| Crystal | Symmetry | Method | Atomic volume [Å3/atom] |
|---|---|---|---|
| Cs4HgP2 | No. 166 | SevenNet-l3i5 (machine-learned potential) | 48.1 |
| CsCO3 | No. 167 | PBEsol | 23.0 |
| HfZrRu2Co8 | P-4m2 | PET-OMat-S (machine-learned potential) | 12.9 |
| V8Co | I4/mmm | MEAM (force field) | 13.3 |